a-InGaZnO4 at a low density of 5.53 g/cm³, Zn atom (bonded to 4 O; 3.12 Å from the defect) at interstitial H (charge +1; as a hydroxyl; nearest metals Ga at 2.4 Å, Ga at 2.6 Å, Zn at 2.6 Å, Zn at 2.9 Å and Ga at 3.0 Å); r2SCAN (remark: such values missed their lab check; a learned potential made the glass); C_Q(⁶⁷Zn) 35.0 MHz; EFG tensor asymmetry 0.14
amorphous In-Ga-Zn oxide (In:Ga:Zn = 1:1:4), Zn atom (bonded to 5 O; 3.63 Å from the defect) at an O vacancy (charge +2; the missing O was bonded to 2 In, 1 Ga and 1 Zn; nearest metals In at 1.9 Å, Zn at 2.0 Å, Ga at 2.4 Å, In at 2.6 Å and Zn at 3.2 Å); LAK on r²SCAN geometries (remark: such values missed their lab check; a learned potential made the glass); C_Q(⁶⁷Zn) 23.2 MHz